{"compound": "hydroxylated m-HfO₂(-111) (2.3 terminal OH and 2.3 μ-OH per nm²)", "system": "band of the O-H stretch of OH bonded to Hf (one mode per cell) at the reacting site before the step O-H* + RuCp2 → O-Ru(C5H5)* + CpH, 1.3 nm² surface cell", "method": "rev-vdW-DF2", "remark": "such values missed their lab check in r2SCAN+rVV10", "harmonic wavenumber [cm-1]": 3687}
{"compound": "rhombohedral ZnInGaO₄", "space_group": "R3m", "system": "Pt interstitial defect", "method": "HSE", "remark": "a further charge may be stable; a lower state may be missing; this method missed its lab check", "highest stable charge q [e]": 4, "lowest thermodynamically stable charge state [e]": 0.00}
{"compound": "the reaction RuF5(g) + 4 AlH(CH3)2(g) → RuAl(s) + 2 Al(CH3)2F(g) + AlF3(g) + 4 CH4(g)", "method": "CCSD(T) with measured sublimation enthalpies and rev-vdW-DF2's formation energy of the solid", "reaction enthalpy at 298 K [eV]": -18.34}
{"compound": "RhH(CO)₄* → RhH(CO)₃* + CO* on Rh(111) with 7.9 CO/nm² preadsorbed", "system": "supercell area of 1.01 nm²", "method": "optB88-vdW//rev-vdW-DF2", "remark": "the same calculation in rev-vdW-DF2 missed its lab check on clean surfaces' barriers; a bond is so stretched that an adsorbate may be little more than its pieces; a ligand is bound by another atom than usual; a pose with a barely broken bond is lower; an adsorbed state may be short-lived; the saddle has no imaginary mode on a rigid slab; the top lies below the separated reactants or products", "forward activation barrier from the adsorbed reactant [eV]": -0.06}
{"compound": "orthorhombic TiSi", "space_group": "Pnma", "system": "substitutional Ta on the Ti site, chemical-potential range limited by precipitation of the pure elements or by vacancies forming spontaneously, without other compounds as competing phases", "method": "RPBE on r2SCAN geometries", "remark": "not checked against measurements", "Ta impurity formation energy in the Ti-rich limit, referenced to bulk Ta [eV]": 0.49, "Ta impurity formation energy in the Si-rich limit, referenced to bulk Ta [eV]": -0.99}
{"compound": "decomposition of AlH(CH₃)₂* to AlH(CH₃)* + CH₃* on PF₃-covered Al/Rh-terminated RhAl(110) at 3.0 PF₃/nm²", "system": "supercell area of 1.01 nm²", "method": "harmonic transition-state theory on optB88-vdW//rev-vdW-DF2", "remark": "the same calculation in rev-vdW-DF2 missed its lab check on clean surfaces' barriers; the layer rearranges into a higher form than its reference, and a lower one may exist", "log10(k_1/s⁻¹), forward step, T = 200 °C": 9.3, "log10(k_1/s⁻¹), forward step, T = 300 °C": 9.9, "log10(k_1/s⁻¹), forward step, T = 400 °C": 10.3, "log10 γ (reaction probability per gas-phase collision with the surface, no blocking by the layer, 300 °C)": 0.0}
{"compound": "zinc blende ZnO with Na on 25% of the cation sites and Sc on 25% of the cation sites", "system": "stress-free, one quasi-random Zn24Na12Sc12O48 cell", "method": "HSE06 on r2SCAN+rVV10 geometries", "remark": "not checked against measurements", "energy relative to the rock salt phase [meV per formula unit]": 147.1}
{"compound": "dissociation of adsorbed Si₂H₆ into 2 adsorbed SiH₃ on the Si-terminated CoSi₂(111) surface precovered with 9.9 Cl per nm²", "system": "supercell area of 1.12 nm²", "method": "harmonic transition-state theory on r2SCAN+rVV10//rev-vdW-DF2", "remark": "the same calculation in rev-vdW-DF2 missed its lab check on clean surfaces' barriers; the surface itself rearranges; the layer has a lower arrangement that the search missed; the layer rearranges into a higher form than its reference, and a lower one may exist; may include a further rebuilding of the surface; no saddle, and the path may rise further", "log10(k_1/s⁻¹), forward step, T = 200 °C": -33.4, "log10(k_1/s⁻¹), forward step, T = 300 °C": -25.3, "log10(k_1/s⁻¹), forward step, T = 400 °C": -19.5}
{"compound": "a-Si:H with C_H = 10 at.% (simulation cell: H₁₂Si₁₀₈)", "system": "reaction Si-H + HCl → Si-Cl + H2 of one molecule with one Si-H bond, at one 1.49 Å bond picked for a low transition state, with the attacked Si bonded to H at 1.49, Si at 2.40, Si at 2.44 and Si at 2.47 Å, and the leaving H to 1 Si, at the transition state", "method": "r2SCAN+rVV10", "remark": "a learned potential made the glass; other bonds change too; the highest of 2 saddles; a higher saddle may lie on the way", "attacked-Si Bader charge [e]": 0.19, "partial charge (Bader) on the leaving H [e]": -0.27, "AIM charge on the chlorine atom from the reactant molecule [e]": -0.66, "q_Bader(transferred H) [e]": 0.19}
{"compound": "the reaction ScCl3* → ScCl2* + Cl* on Al/Sc-terminated Al3Sc(111) precovered with 5.2 C2H5 per nm²", "system": "1.16 nm² cell", "method": "RPBE//rev-vdW-DF2", "remark": "the saddle has no imaginary mode on a rigid slab; the layer rearranges into a higher form than its reference, and a lower one may exist; getting through the layer probably has a higher barrier; it binds differently on the clean surface", "change in apparent activation energy relative to the clean surface, both measured from the gas phase [eV]": 2.31}
{"compound": "wurtzite Al₀.₇₅Sc₀.₂₅N in which Ti replaces 8.33% of the cations and C replaces 8.33% of the anions", "system": "cell and ions relaxed to zero stress, single Al₃₂Sc₁₂Ti₄C₄N₄₄ SQS cell", "method": "r²SCAN", "remark": "the same calculation in HSE06 missed its lab check", "theoretical band gap (counting any defect levels) [eV]": 2.69}
{"compound": "amorphous Hf2Si2O5N2", "system": "reaction Si-O + NH3 → Si-NH2 + H-O of one molecule with one Si-O bond, at one 1.59 Å bond picked as typical, with the attacked Si bonded to 4 O, and the leaving O to 1 Si and 1 Hf at an angle of 129° to the bond, at the transition state", "method": "r2SCAN+rVV10", "remark": "a learned potential made the glass; the highest of 2 saddles; a higher saddle may lie on the way", "ν_imag (rest of the glass frozen) [cm-1]": 938, "interatomic distance from the attacked Si center to the leaving-group O [Å]": 1.75, "d(Si–N) between the attacked atom and the N from the molecule [Å]": 1.85, "r(N_mol···H_transferred) [Å]": 1.40, "distance between the leaving O and the transferred H [Å]": 1.13}
{"compound": "SiO₂(101) surface in the α-cristobalite phase with a silanol number of 4.9 OH/nm² (single silanols)", "system": "etch step (*O)SiF(CH3)2 + HF(g) → *OH + SiF2(CH3)2(g) (HF breaking the last Si-O back bond), cell area 1.63 nm²", "method": "r2SCAN+rVV10", "zero-point energy correction to the barrier relative to the adsorbed reactant [eV]": -0.07, "change in zero-point energy from the separated reactants to the transition state [eV]": 0.02, "ΔZPE_ads (before reaction) [eV]": 0.09, "ZPE(separated products) − ZPE(separated reactants) [eV]": 0.06}
{"compound": "bare Ir(111)", "system": "O atom (in C5H7O2; bonded to C, and to Ir of the surface; O-C 1.25 Å, O-surface Ir 2.14 Å) of the adsorbed product of the step Cu(acac)2 → Cu(acac)* + acac*, coverage 0.98 per nm²", "method": "RPBE ΔSCF on r2SCAN+rVV10 geometries", "remark": "not checked against measurements; the product may have lower forms", "shift in O 1s core ionisation energy (binding energy plus adsorbate-free surface work function) relative to oxygen attached to 2 H in H₂O gas [eV]": -3.31}
{"compound": "bare w-ZnO(10-10)", "system": "surface Zn atom (bonded to 3 O, and to N of the adsorbate; 0.3 Å above the adsorbate-free surface's top heavy atom) beside the adsorbed product of the step SiH3* → SiH2* + H* (earlier: SiH3(NiPr2) dissociates at its bond to NiPr2), θ = 0.75 nm⁻²", "method": "PBEsol ΔSCF on r2SCAN+rVV10 geometries", "remark": "its lab check passed, but had no case like this; its calibration, in a metal, may not carry over; the product may have lower forms", "Zn 2p3/2 core ionization energy (relative to the vacuum level of the surface with no adsorbate, calibrated using one experimental peak) [eV]": 1026.77}
{"compound": "Zn-O cleavage step in wet etching of In, Ga, Zn or Sn oxide (e.g. IGZO or ITO) with aqueous H₃PO₄ (cluster model Zn(OH)(H₂O)₂-OZn(OH)(H₂O)₂)", "system": "microsolvated by 3 extra waters, 1 mol/L etchant, metal binds the entering ligand first", "method": "PBE0-D3(BJ)/SMD//B3LYP-D4", "remark": "this method missed its lab check; includes the metal's uptake of water; the metal may hold too few waters; forms with a further bridge, which can be much lower, were left out", "Gibbs free energy change at 25 °C from the separated reactants to transition state 1 (Zn-O bond-forming step) [kJ/mol]": -55.7, "ΔG_TS2 relative to the free reactants (Zn-O breaking, T = 25 °C) [kJ/mol]": -52.6, "G(product complex) − G(separated reactants) at 25 °C [kJ/mol]": -66.9}
{"compound": "further I atom added to Ru(0001) with an existing I coverage of 4.9 atoms nm⁻²", "system": "supercell area of 1.02 nm²", "method": "rev-vdW-DF2", "remark": "this method missed its lab check on clean surfaces", "adsorption energy E_ads (negative = bound) [eV]": -2.66, "adsorption energy penalty vs. the clean surface (positive = weaker binding) [eV]": 1.04}
{"compound": "rutile SnO₂", "space_group": "P4₂/mnm", "system": "complex formed by substitutional N on the O site and substitutional N on the O site, charge -1, spin 1/2, about Cs symmetry, nucleus: N with 3 Sn at 2.10 to 2.11 Å, part of the defect and with the most spin", "method": "HSE", "smallest-magnitude principal value of the ¹⁴N hyperfine tensor [MHz]": -9.27, "intermediate-magnitude principal value of the ¹⁴N hyperfine tensor [MHz]": -9.78, "¹⁴N hyperfine A-tensor eigenvalue with the largest absolute value [MHz]": 113, "core contribution to A_iso(¹⁴N) [MHz]": -42.2}
{"compound": "Ta", "space_group": "P42/mnm", "system": "interstitial Fe", "method": "r²SCAN", "q_Bader(Fe) [e]": -1.41, "local magnetic moment on Fe [μ_B]": 0, "trace of the relaxation volume tensor [Å3]": 12.0, "minimum Fe-Ta distance [Å]": 2.17}
{"compound": "CO adsorbate on the silicon-terminated (111) face of NiSi₂ already covered by 15.6 additional silicon atoms per square nanometer", "system": "supercell area of 1.15 nm²", "method": "rev-vdW-DF2", "remark": "this method missed its lab check on clean surfaces; it binds differently on the clean surface", "adsorption energy penalty vs. the clean surface (positive = weaker binding) [eV]": 0.15}
{"compound": "amorphous In-Zn-O with In:Zn = 1:1", "system": "In atom (bonded to 6 O at 2.12 to 2.36 Å), sample 6, generated by quenching, no defect introduced", "method": "HSE06 on r2SCAN geometries", "remark": "such values missed their lab check, which had only other elements; a learned potential made the glass", "C_Q (e²qQ/h) of ¹¹⁵In [MHz]": 195}
{"compound": "S at the coincidence interface of Mo(110) with Ti(0001)", "system": "one solute atom per 1.05 nm², matched at 15:14 surface cells, rotated by 0.4°, Ti strained by 1.4% and -0.6%", "method": "r²SCAN", "remark": "not checked against measurements; an idealized interface, with no sites tried inside the Ti; the partner has distorted; a lower, rearranged form isn't counted", "solute segregation energy to the lowest-energy site from a substitutional site in bulk Mo (negative if bound) [eV]": -3.81}
{"compound": "amorphous In-Zn-O with In:Zn = 1:2", "system": "O atom (neighbours Zn at 1.95 Å (which has 4 O), Zn at 1.98 Å (4 O), In at 2.04 Å (5 O), Zn at 2.06 Å (4 O); 3.08 Å from the defect) at an O vacancy with one H 3.9 Å away (charge -1; as H on metal; the missing O was bonded to 1 In and 3 Zn; the metals nearest to the vacant site are In at 1.7 Å, Zn at 1.8 Å, In at 2.4 Å, In at 2.5 Å and Zn at 3.2 Å)", "method": "r²SCAN", "remark": "not checked against measurements; a learned potential made the glass; it may ionize in a larger cell; metals trap two of the electrons, and in HSE06 such forms are almost never as stable as charge +1; includes a lasting rearrangement of the glass; without the cell's charged background, about 0.2 eV higher per unit of positive charge; with the core hole its sign may differ", "initial-state oxygen 1s core-electron binding energy minus its mean value in the film without defects [eV]": -0.27, "initial-state O 1s core-level shift (CLS) from the same atom's binding energy in the pristine structure [eV]": -0.64}
{"compound": "isolated Ge adatom on the bare TiC(100) surface", "method": "rev-vdW-DF2", "remark": "not checked against measurements", "E_ad, free-atom reference (negative for exothermic adsorption) [eV]": -3.445}
{"compound": "gas-phase protolysis Pt(CH3)2CpCl + HCl → Pt(CH3)CpCl2 + CH4", "method": "r2SCAN-D4//ωB97X-D3(BJ)", "remark": "the same calculation in ωB97M-V missed its lab check on activation energies", "enthalpy of the singlet transition state for step 2 of 2 relative to the separated reactants at 298 K [kJ/mol]": 120.0}
{"compound": "dissociation of [Co(CH₂N₅)₂(H₂O)₄] into [Co(CH₂N₅)₂(OH)(H₂O)]⁻, H⁺ and 2 H₂O in water", "system": "ligand, in any protonation state: 5-aminotetrazolate", "method": "PBE0-D3(BJ)/SMD//B3LYP-D4 with 12 explicit outer waters", "remark": "the same calculation in ωB97M-V/SMD missed its lab check; the method's mean absolute error on like measurements is 2.2 log units", "pKa (25 °C)": 5.8}
{"compound": "amorphous indium gallium zinc oxide with an atomic ratio of In:Ga:Zn = 5:1:6", "system": "O atom (neighbours Ga at 1.86 Å (which has 4 O), Zn at 2.03 Å (3 O), In at 2.15 Å (6 O), Zn at 2.45 Å (5 O); 3.5 Å from the defect) at an O vacancy with one H 3.7 Å away (charge -1; as H on metal; the missing O was bonded to 2 In and 2 Zn; the metals nearest to the vacant site are Zn at 1.8 Å, In at 2.0 Å, Zn at 2.3 Å, In at 2.7 Å and In at 3.4 Å)", "method": "HSE06 ΔSCF on r2SCAN geometries", "remark": "not checked against measurements; a learned potential made the glass; it may ionize in a larger cell; metals trap two of the electrons, and in HSE06 such forms are almost never as stable as charge +1; without the cell's charged background, about 0.2 eV higher per unit of positive charge", "O 1s core-level binding energy shift relative to the O average in the defect-free film [eV]": -0.51}
{"compound": "AlP (F-43m) with Te on 1.56% of the P sites (3.8×10²⁰ cm⁻³)", "system": "periodic array of neutral dopants, at the undoped r2SCAN lattice, no spin-orbit coupling", "method": "HSE06 on r2SCAN geometries", "remark": "this method missed its lab check", "theoretical energy gap change of the dopant-free host with an equal number of excess electrons in a homogeneous neutralizing background [eV]": -0.024, "optical effective mass of the undoped host with the same number of electrons added in a jellium background [m_e]": 0.371, "unscreened free-carrier plasma energy of the undoped crystal with as many electrons and a uniform neutralising background [eV]": 1.19}
{"compound": "bare monoclinic ZrO2(001)", "system": "etch step *ZrF3 + HF(g) → *ZrF3-F + H (on 1 F) (HF splitting its H-F bond; once the site has reacted with 3 HF), 1.07 nm² cell", "method": "rev-vdW-DF2//r2SCAN+rVV10", "remark": "not checked against measurements; the surface is metastable, as it has a lower form", "adsorption energy E_ads before reaction (negative = exothermic) [eV]": -0.61, "ΔE of the same dissociation, separated reactants to lowest-energy product found, bonding not necessarily as in the equation [eV]": -0.06}
{"compound": "β-Si₃N₄(0001) surface with 6.0 NH₂ and 6.0 NH groups per nm²", "system": "Si atom (in Cl2H3N2Si; bonded to N and 2 Cl, and to N of the surface) of the adsorbed product of the step N-SiCl3* + N2H4 → N-SiCl2(NHNH2)* + HCl (earlier: SiCl4 binds at N-H and loses Cl as HCl), θ = 0.67 nm⁻²", "method": "r2SCAN ΔSCF on r2SCAN+rVV10 geometries", "remark": "its lab check passed, but had no case like this; the product may have lower forms", "Si 2p3/2 core ionization energy (relative to the vacuum level of the surface with no adsorbate, calibrated using one experimental peak) [eV]": 106.72, "binding energy offset of the silicon 2p3/2 photoemission peak from the substrate's own peak [eV]": 2.05, "Si 2p3/2 XPS shift due to initial-state effects, measured from the substrate's own peak [eV]": 1.68, "Si 2p3/2 core-level shift from the substrate line (final-state part only) [eV]": 0.37}
{"compound": "rhombohedral LaAlO3", "space_group": "R-3c", "system": "In on La's site", "method": "r2SCAN with HSE06 band edges", "remark": "such peaks were too low in GaN", "free-to-bound emission peak (radiative hole capture, initial q = -2) [eV]": 2.63}
{"compound": "amorphous Ga2O3", "system": "O atom (bonded to 3 Ga; 3.69 Å from the defect) at interstitial H (charge +1; as a hydroxyl; nearest metals Ga at 2.4 Å, Ga at 2.7 Å, Ga at 3.1 Å, Ga at 3.3 Å and Ga at 3.3 Å)", "method": "r²SCAN", "remark": "not checked against measurements; a learned potential made the glass; without the cell's charged background, about 0.2 eV higher per unit of positive charge; with the core hole its sign may differ", "initial-state oxygen 1s core-electron binding energy minus its mean value in the film without defects [eV]": -0.23, "initial-state O 1s core-level shift (CLS) from the same atom's binding energy in the pristine structure [eV]": -0.02}